First-principles data

Within PBE+D3, rhombohedral Al₄C₃ (ε_biax = -1.6% in the (0001) plane) is found to have a hole conductivity effective mass (directional harmonic mean) of 0.806 m₀, an energy difference ΔE with respect to the unstrained lattice of 8.311 meV atom⁻¹ and an average in-plane stress (tensile positive) of -7.565 GPa.
Within GFN1-xTB (tight binding), SnSi7C8 (R3m) (+3% biaxial strain in the (0001) plane, other dimensions held) is found to have a hole conductivity effective mass (directional harmonic mean) of 1.080 m₀.
Within vdW-DF-C09, Ba₂ZrHfO₆ (P4/mmm) (constrained to the Ba₂ZrTiO₆ lattice) (remark: doubtful) is found to have a hole conductivity effective mass (directional harmonic mean) of 1.163 m₀.
Within PBE+D3(BJ), ordered AlAs₀.₅Sb₀.₅ (R3m) is found to have a hole conductivity effective mass (directional harmonic mean) of 0.202 m₀.
Within mBJ, KBe₂BO₃F₂ (R32) (ε_[112̄0] = +0.8%, uniaxial) is found to have a hole conductivity effective mass (directional harmonic mean) of 4.051 m₀.
Cd₃SnSe₃Te (P3m1) was studied in GGA-PBE, where its hole conductivity effective mass (directional harmonic mean) equals 0.447 m₀.
Within DFT-LDA, NaLiSe (F4̄3m) is found to have a hole conductivity effective mass (directional harmonic mean) of 0.654 m₀.
monoclinic NaOH (ε_biax = -1% in the (001) plane) was studied in GGA-PBEsol (remark: doubtful), where its hole conductivity effective mass (directional harmonic mean) equals 1.286 m₀.
InNbC2 (P63mc) was studied in GLLB-SC, where its hole conductivity effective mass (directional harmonic mean) equals 0.679 m₀.
Within AM05, Ag₂PbGeTe₄ (Ama2) (ε_biax = -2.4% in the (001) plane) is found to have a hole conductivity effective mass (directional harmonic mean) of 0.180 m₀, an energy difference ΔE with respect to the unstrained lattice of 4.500 meV atom⁻¹ and an average in-plane stress (tensile positive) of -0.959 GPa.
Within mBJ, Al4P3As (P-4m2) is found to have a hole conductivity effective mass (directional harmonic mean) of 0.420 m₀.
Within GGA-PBE, ZnSiS₃ (Cc) (remark: doubtful) is found to have a hole conductivity effective mass (directional harmonic mean) of 1.440 m₀.
ordered MoS₀.₂₅Se₁.₇₅ (P3m1) (ε_biax = -2% in the (0001) plane) was studied in rev-vdW-DF2, where its hole conductivity effective mass (directional harmonic mean) equals 1.613 m₀, its energy difference ΔE with respect to the unstrained lattice equals 11.85 meV atom⁻¹ and its average in-plane stress (tensile positive) equals -4.724 GPa.
Within WC, LuTeF (R3̄m) (remark: doubtful: the gap is so narrow that the bands may be inverted) is found to have a hole conductivity effective mass (directional harmonic mean) of 0.237 m₀.
Within GGA-PBEsol, In5GaP6 (P-4m2) is found to have a hole conductivity effective mass (directional harmonic mean) of 0.126 m₀.
Within GGA-PBE, In₂SnO₅ (Pnma) is found to have a hole conductivity effective mass (directional harmonic mean) of 1.387 m₀.